Computed values

formula, system, method, result
reactant complex (RC) for the ligand-exchange reaction WHF5 + BH3 → WH2F4 + BH2F in the gas phase, total electron spin 0, ωB97X-D3(BJ), W-F distance (bond that the reaction breaks) 1.82 Å; W-F Mayer bond order (bond that the reaction breaks) 1.14; B-H distance (bond that the reaction breaks) 1.28 Å; B-H Mayer bond order (bond that the reaction breaks) 0.50; W-H distance (bond that the reaction forms) 1.89 Å; W-H Mayer bond order (bond that the reaction forms) 0.43
complex of WH3F3 with BH2F formed when WH2F4 and BH3 exchange ligands in the gas phase, total electron spin 0, ωB97X-D3(BJ), W-F distance (bond that the reaction breaks) 2.15 Å; W-F Mayer bond order (bond that the reaction breaks) 0.32; B-H distance (bond that the reaction breaks) 4.01 Å; B-H Mayer bond order (bond that the reaction breaks) 0.00; W-H distance (bond that the reaction forms) 1.68 Å; W-H Mayer bond order (bond that the reaction forms) 0.93
complex of WO(CH3)F3 with In(CH3)2F formed when WOF4 and In(CH3)3 exchange ligands in the gas phase, total electron spin 0, ωB97X-V, W-F distance (bond that the reaction breaks) 2.16 Å; W-F Mayer bond order (bond that the reaction breaks) 0.38; In-C distance (bond that the reaction breaks) 4.90 Å; In-C Mayer bond order (bond that the reaction breaks) 0.00; W-C distance (bond that the reaction forms) 2.11 Å; W-C Mayer bond order (bond that the reaction forms) 1.08
the transition state of the gas-phase reaction WF6 + Si(OH)(OSiH3)3 → W(OH)F5 + SiF(OSiH3)3, singlet path; second reactant: a molecular model of a lone silanol; surface modeled: silica, ωB97X-D3(BJ), W-F distance (breaking bond) 2.14 Å; W-F Mayer bond order (breaking bond) 0.43; Si-O distance (breaking bond) 1.87 Å; Si-O Mayer bond order (breaking bond) 0.66; W-O distance (forming bond) 2.02 Å; W-O Mayer bond order (forming bond) 0.73
the gas-phase reaction WF6 + Si(OH)3(Si(OH)3) → W(Si(OH)3)F5 + SiF(OH)3, "second reactant: a molecular model of an oxygen vacancy, which is an Si-Si bond; surface modeled: silica", ωB97X-D3(BJ), W-F distance (reacting bond in the first reactant) 1.84 Å; W-F Mayer bond order (reacting bond in the first reactant) 1.09; Hirshfeld charge on the W in the first reactant 0.99 e; Si-Si distance (reacting bond in the second reactant) 2.32 Å; Si-Si Mayer bond order (reacting bond in the second reactant) 0.88; Hirshfeld charge on the Si at the reaction site in the second reactant 0.42 e